First-principles data

According to HSE06-D3(BJ)//r²SCAN+rVV10, the ligand transfer F* + WCl6 → Cl* + WFCl5, which hands Cl to a top Si atom (originally bonded to 3 O and 1 F) on (101) surface of α-cristobalite SiO2 with 4.9 F/nm² (periodic surface cell, 1.63 nm² in area) (remark: not checked against measurements) has an adsorption energy before reaction (negative if bound) of -0.55 eV, a reaction energy (from the separated reactants to the separated products) of 0.29 eV, a reaction energy (from the separated reactants to the adsorbed products, before desorption) of -0.26 eV and a desorption energy of the gaseous product of 0.55 eV.